| Crystal | Symmetry | Theory | N(EF) including spin-orbit coupling [per eV per atom] |
|---|---|---|---|
| GdHg | Pm-3m, no. 221 | DFT (r2SCAN) | 0.77 |